{"compound": "tetragonal B2 Mn1 W2", "space_group": "P4/mbm, No. 127", "system": "(110) surface, outermost layer W, subsurface 2 Mn and, on the other side, outermost layer B, subsurface W2B2", "method": "r²SCAN", "mean E_surf [J m-2]": 3.57, "average tensile surface stress (τ11 + τ22)/2 [N/m]": 4.0}
{"compound": "tetragonal ordered Mg0.5Hg0.25Cd0.25Se", "space_group": "I-42m, No. 121", "system": "(110) surface, outermost layer Mg2Se2, subsurface HgCdSe2 and, on the other side, outermost layer HgCdSe2, subsurface Mg2Se2", "method": "r²SCAN+rVV10", "mean E_surf [J m-2]": 0.51, "offset of occupied surface levels above the VB edge [eV]": 0.15, "average tensile surface stress (τ11 + τ22)/2 [N/m]": 0.2}
{"compound": "A15 V3Ga", "space_group": "Pm-3n", "system": "(100) surface, ending in V over V2Ga and, on the other side, ending in V2Ga over V", "method": "r²SCAN", "mean E_surf [J m-2]": 2.30, "average tensile surface stress (τ11 + τ22)/2 [N/m]": 1.9}
{"compound": "Fe5Ni3", "space_group": "Cmmm", "system": "(110) surface, ending in 2 Fe over Ni and, on the other side, ending in Ni over Fe", "method": "r²SCAN", "mean E_surf [J m-2]": 2.48, "average tensile surface stress (τ11 + τ22)/2 [N/m]": 1.6}
{"compound": "orthorhombic Al4 Ce1 Ni1", "space_group": "Cmcm, No. 63", "system": "(010) surface, outermost layer Al, subsurface Ce and, on the other side, outermost layer 2 Al, subsurface Al", "method": "r²SCAN", "mean E_surf [J m-2]": 1.42, "average tensile surface stress (τ11 + τ22)/2 [N/m]": 0.2}
{"compound": "Ba6Ga5O", "space_group": "R-3c", "system": "(10-14) surface, ending in Ba over 2 Ga and, on the other side, ending in Ba over Ba", "method": "r²SCAN", "mean E_surf [J m-2]": 0.52, "average tensile surface stress (τ11 + τ22)/2 [N/m]": 0.5}
{"compound": "Mg3MoN4", "space_group": "Pmn21", "system": "(001) surface, ending in 3 N over Mg3Mo and, on the other side, ending in N over Mg3Mo", "method": "r²SCAN", "mean E_surf [J m-2]": 1.73, "average tensile surface stress (τ11 + τ22)/2 [N/m]": -1.3}
{"compound": "monoclinic Ru1 Sb1 Te1", "space_group": "P21, No. 4", "system": "(010) surface, outermost layer Te, subsurface Ru and, on the other side, outermost layer Sb, subsurface Ru", "method": "r²SCAN", "mean E_surf [J m-2]": 1.06, "average tensile surface stress (τ11 + τ22)/2 [N/m]": 0.4}
{"compound": "monoclinic Bi4 Sb3 Te1", "space_group": "Pm, No. 6", "system": "(100) surface, outermost layer SbTe0.5 (out of SbTe), subsurface Bi and, on the other side, outermost layer 0.5 Te (out of SbTe), subsurface 2 Bi", "method": "r²SCAN+rVV10", "mean E_surf [J m-2]": 0.42, "average tensile surface stress (τ11 + τ22)/2 [N/m]": 1.0}
{"compound": "cubic Fe3 N1 Ni1", "space_group": "Pm-3m, No. 221", "system": "(111) surface, outermost layer Fe3Ni, subsurface N and, on the other side, outermost layer N, subsurface Fe3Ni", "method": "r²SCAN", "mean E_surf [J m-2]": 2.01, "average tensile surface stress (τ11 + τ22)/2 [N/m]": 2.3}
{"compound": "Cu6Zn3Sn3Se4S8", "space_group": "Cm", "system": "(010) surface, ending in Cu2S2 (out of Cu6S6) over Zn3Sn3Se4S2 and, on the other side, ending in Cu4S4 (out of Cu6S6) over Zn3Sn3Se4S2", "method": "r²SCAN", "mean E_surf [J m-2]": 0.47, "average tensile surface stress (τ11 + τ22)/2 [N/m]": 0.5}
{"compound": "hexagonal Ag5 Ba1", "space_group": "P6/mmm, No. 191", "system": "(10-10) surface, outermost layer half a plane of Ag, subsurface 2 Ag and, on the other side, outermost layer half a plane of Ag, subsurface BaAg", "method": "r²SCAN", "mean E_surf [J m-2]": 0.76, "average tensile surface stress (τ11 + τ22)/2 [N/m]": 0.5}